Simulation summary

orthorhombic ZrO<sub>2</sub> (zirconia) (Pca2<sub>1</sub>), Co interstitial defect (Co<sub>i</sub>)
functional: DD-RSH-CAM
distance from the Co atom to its nearest neighbour, O (charge -3): 2.00 Å